formula & symmetry & system & functional & valence band maximum below the vacuum level [eV] \\
\hline
cadmium silicon phosphide & Pna2_1 & (0 1 0) facet & r2SCAN+rVV10 & 5.8 \\
WSr3N4 & Pmn2_1 & (1 1 0) facet & r2SCAN & 2.2 \\
Cs2NiC4N4 & I4/mcm & (0 0 1) facet, spin-unpolarized & r2SCAN & 5.0 \\
BiY2RbTe2 & P-3m1 & (01-12) facet & r2SCAN+rVV10 & 4.1 \\
MoYCaLiO6 & Pc & (0 1 0) facet & r2SCAN & 6.5 \\
orthorhombic lanthanum gallate & Pnma & (1 1 2) facet & r2SCAN & 6.4 \\
BeGa2O4 & Pnma & (121) surface & r2SCAN+rVV10 & 7.2 \\
AgNa2As & Cmcm & (1 0 0) facet & r2SCAN+rVV10 & 2.8 \\
ReFeO5 & P4/n & (0 0 1) facet & r2SCAN+U & 8.3 \\
Sr2KSi2PN6 & P2_1/c & (1 0 0) facet & r2SCAN & 2.4 \\
VLaNaO4 & P4/nmm & (0 0 1) facet & r2SCAN & 2.8 \\
V3CuPb4O12 & P-3 & (02-21) facet & r2SCAN & 4.6 \\
tantalum pentoxide & C2/c & (1 1 0) facet & r2SCAN & 9.1 \\
V2Pd2K2OS7 & P2_1 & (0 0 1) facet & r2SCAN+U+rVV10 & 4.9 \\
In3GaO6 & R-3 & (21-31) surface & r2SCAN & 6.2 \\
CaPoO3 & Pnma & (0 0 1) facet & r2SCAN & 5.9 \\
BiLaOS2 & P2_1/m & (0 0 1) facet & r2SCAN+rVV10 & 5.4 \\
pyrochlore Y2Hf2O7 & Fd-3m & (110) surface & r2SCAN & 5.8 \\
NbKTe2 & R3m & (11-20) facet & r2SCAN+rVV10 & 3.4 \\
ScH2I & P2_1/c & (1 0 0) facet & r2SCAN & 6.3 \\
NiCuO2 & C2/m & (1 0 0) facet & r2SCAN+U & 5.4 \\
TiHfBa2O6 & Fm-3m & (1 0 0) facet & r2SCAN & 4.0 \\
SiOS & C2 & (0 0 1) facet & r2SCAN+rVV10 & 6.6 \\
LuCsO2 & P6_3/mmc & (0001) facet & r2SCAN & 1.8 \\